First-principles data

TiN(111) with a complete NH monolayer at the would-be N positions, C atom (bonded to 3 H and Al; one of 2 alike) of intact adsorbed AlMe2(OiPr), surface coverage 1.08 nm⁻² | RPBE ΔSCF on r2SCAN+rVV10 geometries (remark: not checked against measurements; an idealized termination; the hole is probably overscreened in this small cell) | core-level C 1s binding-energy shift (relative to C bonded to 3 H and Al in gaseous AlMe2(OiPr), after adding the adsorbate-free surface's work function) -3.26 eV
reaction HfCpCl* → HfCl* + (Cp)* on Hf/N-terminated HfN(100) | r2SCAN+rVV10//rev-vdW-DF2 (remark: this method puts whole depositions too far uphill) | reaction energy (each species adsorbed separately) 1.20 eV
O vacancy near the SiO2/4H-SiC interface on the polar basal-plane faces, 2.6 Å into the amorphous SiO2 from interface 2, the C face, (000-1), of 4H-SiC against SiO2, total charge 0, reaction: Si-Si + H2O → Si-OH + H-Si | r2SCAN+rVV10 (remark: one path at one site in one model; not checked against measurements) | energy of the final state relative to the neutral site alone and H2O in the gas -2.24 eV
rutile SnO2 (P4_2/mnm, #136), Ca_Sn center, global-minimum configuration found for each charge state | DFT (r2SCAN) (remark: not checked against measurements) | lowest principal value of the elastic dipole (positive if it expands the crystal) (charge -2, Fermi level at the valence band top) 11.0 eV | middle principal value of the elastic dipole (positive if it expands the crystal) (charge -2, Fermi level at the valence band top) 17.4 eV | highest principal value of the elastic dipole (positive if it expands the crystal) (charge -2, Fermi level at the valence band top) 19.4 eV
Si–Si bond cleavage by water in the Si cluster model Si(SiH3)F2-SiH3 in the aqueous phase, associative reaction in pure water with 2 more waters included explicitly | ωB97M-V/C-PCM//B3LYP-D4 (remark: this method missed its lab check) | Gibbs energy of the reactant complex relative to the separated reactants (25 °C) 19.7 kJ/mol | Gibbs energy of the first transition state relative to the separated reactants (Si-O forms and H transfer, 25 °C) 68.6 kJ/mol | Gibbs energy of the intermediate relative to the separated reactants (adduct, 25 °C) 45.3 kJ/mol | Gibbs energy of the second transition state relative to the separated reactants (Si-Si breaks and 2 H transfers, 25 °C) 104.5 kJ/mol | Gibbs energy of the product complex relative to the separated reactants (25 °C) -105.8 kJ/mol
epitaxial Al0.25Ga0.75N constrained to the in-plane lattice of its GaN(0001) substrate, Ga atom (bonded to 3 N at 1.94 Å; 2.0 Å from the defect's centre; 4.2 Å into the Al0.25Ga0.75N from the interface at the Ga face (0001) of GaN) at an N vacancy (charge +1; 3.5 Å into the Al0.25Ga0.75N from the interface at the Ga face (0001) of GaN) in a stack | hybrid DFT (HSE06) (remark: one small model of the interface; the alloy is an ordered stand-in) | intrinsic-atomic-orbital (IAO) charge of Ga (ground state) 0.67 e
bare α-quartz SiO2(0001), closed by siloxane bridges, band of the rock of CH3 bonded to C (mixed with the C-C stretch of CH3 bonded to C; the higher in wavenumber of 2 such; 4 modes per cell) at the reacting site after the step Hf(NEtMe)4 → Hf(NEtMe)3* + NEtMe*, 1.4 nm² cell | r2SCAN+rVV10 (remark: such values missed their lab check in r2SCAN+rVV10; the product may have lower forms) | harmonic wavenumber of the band's lowest mode 1067 cm-1 | harmonic wavenumber of the band's highest mode 1099 cm-1
hydroxylated α-Al2O3(0001) surface with 15.3 bridging OH groups per nm², band of the umbrella of CH3 bonded to Al (the lower in wavenumber of 2 such; one mode per cell) at the reacting site after the step O-SiMe3* + Al2Me6 → O-Al2Me5* + SiMe4 (earlier: SiMe3(NMe2) binds at O-H and loses NMe2 as HNMe2), A_cell = 1.4 nm² | rev-vdW-DF2 (remark: such values missed their lab check in r2SCAN+rVV10; the product may have lower forms) | harmonic wavenumber 1085 cm-1
Ni2Al3 (P-3m1, #164), V_Ni–B complex, B coordination: 8 Al + 3 Ni | DFT (r2SCAN) | shortest B-Al distance 2.37 Å | shortest B-Ni distance 2.61 Å | distance of B from the nearest ideal Ni site (a vacated one) 0.07 Å
the aqueous cleavage of the Si-O bond of Si(OH)2F-OSi(OH)3 (a cluster model of SiO2) by HF, 1 further explicit water, etchant at 1 mol/L, associative path | r2SCAN-D4/SMD//B3LYP-D4 (remark: this method missed its lab check) | Gibbs energy of the reactant complex relative to the separated reactants (25 °C) 15.1 kJ/mol | Gibbs energy of the first transition state relative to the separated reactants (Si-F forms and H transfer, 25 °C) 37.5 kJ/mol | Gibbs energy of the first intermediate relative to the separated reactants (adduct, 25 °C) 24.8 kJ/mol | Gibbs energy of the second intermediate relative to the separated reactants (adduct, 25 °C) 14.4 kJ/mol | Gibbs energy of the third transition state relative to the separated reactants (2 H transfers, 25 °C) 45.5 kJ/mol | Gibbs energy of the third intermediate relative to the separated reactants (adduct, 25 °C) 29.6 kJ/mol
one adsorbed Pt atom on an Au(100) substrate | transition-state theory on PBEsol with r2SCAN+rVV10's prefactor (remark: the same calculation in r2SCAN+rVV10 missed its lab check on barriers; the prefactor is assumed, and may be tenfold off) | rate per path of exchange with a surface atom (25 °C) 1.5e+08 s⁻¹ | rate per path of exchange with a surface atom (100 °C) 1e+09 s⁻¹ | rate per path of exchange with a surface atom (250 °C) 9.6e+09 s⁻¹ | rate per path of exchange with a surface atom (400 °C) 3.3e+10 s⁻¹
Ta (Im-3m, #229), Ar_i center, p(Ar) = 1 bar, compound formation neglected | RPBE on rescaled r2SCAN geometries (remark: not checked against measurements) | log10 of the solubility in Ar atoms per host atom (100 °C) -130.6 | log10 of the solubility in Ar atoms per host atom (400 °C) -75.3 | log10 of the solubility in Ar atoms per host atom (800 °C) -49.6
non-crystalline In-Ga oxide of metal composition In:Ga = 1:2, O atom (neighbours Ga at 1.83 Å (which has 4 O), In at 2.08 Å (5 O), In at 2.20 Å (6 O)), defect-free, melt-quenched sample 3, broadened by 1 eV, energy scale aligned to the experimental peak of ZnO | LAK with a full core hole on r2SCAN geometries (remark: such values missed their lab check; a learned potential made the glass) | onset of the O K-edge absorption (where the cross-section reaches 0.25 Mb) 531.86 eV | centroid of the O K-edge absorption (over 528 to 548 eV) 538.26 eV | peak energy of the O K-edge absorption (1st of 2 peaks) 533.6 eV | peak energy of the O K-edge absorption (2nd of 2 peaks) 537.3 eV
SiC (4H polytype, (000-1) surface, each top C singly H-terminated), etch step (*Si)3CH + CH3(g) → (*Si)3C• + CH4(g) (CH3• taking H), 0.98 nm² slab model | rev-vdW-DF2//r2SCAN+rVV10 (remark: r2SCAN+rVV10 missed its lab check on barriers; on the hexagonally stacked one of this polytype's two terraces; semilocal DFT tends to lower or remove radicals' barriers) | activation barrier (from the adsorbed state) 0.16 eV | transition-state energy (relative to the separated reactants) 0.03 eV | reverse barrier (from the adsorbed products) 0.55 eV | overall barrier (largest rise from any state to a later one, desorption included) 0.16 eV
bare W2N(001) crystallizing in the tetragonal β-Mo2N type, ordered monolayer of the amine C18H39N (R-NH2 → RNH2*, R = octadecyl), areal density 5.46 nm⁻², 1-molecule supercell | optB88-vdW on rev-vdW-DF2 geometries (remark: not checked against measurements; noisy by about 0.05 eV) | work function of the uncoated surface 4.23 eV
a shorted capacitor of polar (Pca21) Hf0.5Zr0.5O2 (001) between Ti-ended TiN(111) electrodes, 8 cation planes thick, ordered alloy, rock-salt TiN strained to fit the film, single domain, polarization counted from cubic fluorite, with Ge in place of all the outermost cations at its top interface | RPBE on r2SCAN+rVV10 geometries (remark: not checked against measurements; an interface reacted) | difference between the polarities in the two interfaces' mean electron barrier (polarized up minus down) -0.03 eV | energy difference between the polarities (polarized up minus down) -1.21 J/m²
(001)-oriented anatase TiO2/GeO2 superlattice, 5/1 superlattice, fully relaxed, space group I-4m2, ideal anatase axes with a ≤ b, single domain, 0 K, clamped strain | DFT (LDA) (remark: the same calculation in r2SCAN+rVV10 missed its lab check) | mean static permittivity 31.5 | static permittivity normal to the layers 19.8 | static permittivity along a 37.4 | static permittivity along b 37.4 | static permittivity along c 19.8
gas-phase protolysis ScCp2Cl + CH3CH2OH → Sc(CH3CH2O)Cp2 + HCl | ωB97X-D3(BJ) | Sc-Cl distance (reacting bond in the first reactant) 2.37 Å | Sc-Cl Mayer bond order (reacting bond in the first reactant) 1.00 | Hirshfeld charge on the Sc in the first reactant 0.44 e | H-O distance (reacting bond in the second reactant) 0.96 Å | H-O Mayer bond order (reacting bond in the second reactant) 0.98
Ga3AlP4 (P-43m, #215), Ag_Ga center, ordered compound, μi set to the pure elements | hybrid DFT (HSE06) (remark: not checked against measurements) | formation energy with Fermi level in mid gap 2.60 eV | most stable charge with Fermi level in mid gap -2 e | formation energy with Fermi level at valence band top (charge +1) 3.27 eV | formation energy with Fermi level at valence band top (charge 0) 3.31 eV | formation energy with Fermi level at valence band top (charge -1) 3.88 eV | formation energy with Fermi level at valence band top (charge -2) 4.89 eV
amorphous In-Zn oxide (In:Zn = 1:2), hydroxyl's O at interstitial H (charge -1; with two electrons trapped on metals) | LAK on r2SCAN geometries (remark: such values missed their lab check; a learned potential made the glass; most sites may ionize in a larger cell; most sites include a lasting rearrangement of the glass; most sites are probably less stable than at charge +1) | size of the quadrupole coupling C_Q of ¹⁷O (mean over the 8 sites where it's bonded to 1 In and 2 Zn) 5.80 MHz | size of the quadrupole coupling C_Q of ¹⁷O (mean over the 3 sites where it's bonded to 2 Zn) 5.78 MHz | size of the quadrupole coupling C_Q of ¹⁷O (mean over the 7 sites where it's bonded to 3 Zn) 6.13 MHz
m-HfO2(001)/a-SiO2 heterostructure, Si atom (bonded to 5 O at 1.65 to 1.83 Å; 2.3 Å from the defect's centre; 1.1 Å into the amorphous SiO2 from the interface) at interstitial H (charge +1; 1.5 Å into the amorphous SiO2 from the interface) in a stack | r2SCAN ΔSCF on HSE06 geometries (remark: atoms' shifts narrowly missed their lab check; one small model of the interface; the frozen core made Si's shifts 12% too large in test molecules) | core-level Si 2p binding-energy shift (relative to the same atom without the defect) 1.24 eV
Ge, V_Ge-P_Ge complex, at the measured lattice, charge -2, spin 1/2, about Cs symmetry, nucleus: Ge with 4 Ge at 2.45 to 2.49 Å, 4.33 Å from the atom with the most spin, mean of 2 alike | PBEsol on HSE06 geometries (remark: probably depends on the cell's size; sensitive to the k-mesh; the isotropic part lacks core polarization) | isotropic ⁷³Ge hyperfine coupling a -7.17 MHz | axial ⁷³Ge hyperfine coupling b (A∥ = a + 2b) -1.78 MHz
near-interface interstitial O atom in the Al2O3-on-GaN(0001) stack, 5.1 Å into a-Al2O3 from interface 2, N-face GaN(000-1)/a-Al2O3, bonded to 2 Al + 1 O for q = 0, to 3 Al for q = -2 | hybrid DFT (HSE06) (remark: one site in one model; the defect moves or rebonds away from this site; its depth differs with its charge; this method missed its lab check) | isotropic O-17 hyperfine coupling of the atom with the most spin (charge state -1) -54.5 MHz
lone Sb atom adsorbed on Cl-covered Si(100)-2×1 (two Cl per dimer, one on each Si atom) | transition-state theory on r2SCAN+rVV10 (remark: this method missed its lab check on barriers; the adatom is metastable, as it's lower once it enters or rearranges the surface; the prefactor is assumed, and may be tenfold off; only a scale, as the barrier is under 3 kT) | rate per path of hopping in the second easiest direction (25 °C) 1e+11 s⁻¹ | rate per path of hopping in the second easiest direction (100 °C) 1.4e+11 s⁻¹ | rate per path of hopping in the second easiest direction (250 °C) 2.1e+11 s⁻¹ | rate per path of hopping in the second easiest direction (400 °C) 2.6e+11 s⁻¹